Calculated properties

At the RPBE level, a (110)-oriented Sn$_4$Cd$_4$AgRh$_4$Li$_3$ surface (P$\bar{4}$3m, cubic) shows a ΔE$_{ads}$ of undissociated H$_2$ at the RPBE level of -0.09 eV.